Computed values

| crystal | symmetry | system | functional | remark | result |
|---|---|---|---|---|---|
| Mn2Fe5 | P-1 | - | PBEsol | - | formation energy 0.06 eV/atom |
| Au₅AgGa₂ | I4/mcm | neutral vacancy on the Ga sublattice, 32-atom supercell, elemental reference states | HSE06 | doubtful: it includes the strain energy of another functional's geometry | formation energy 0.39 eV |